Simulation summary

## bare Ni(111) substrate, ordered monolayer of the thiol C11H25NS (R-SH → RS* + ½ H2, R = 11-aminoundecyl), 5.5 molecules per nm², 2 per cell
r²SCAN+rVV10 on rev-vdW-DF2 geometries results
remark: not checked against measurements; uncertain by about 0.2 μB
m_spin(coated FM slab) − m_spin(uncoated FM slab): -0.3 μB per molecule

## dimerized Si(100) slab (2×1 reconstruction, one terminal H per dimer atom), band of the symmetric Al-C stretch of CH3 bonded to Al (one mode per cell) at the reacting site after the step Si-H* + AlMe3 → Si-AlMe2* + CH4, 1.2 nm² cell
rev-vdW-DF2 results
remark: the product may have lower forms
mean length of the bonds involved in the stretch: 1.964 Å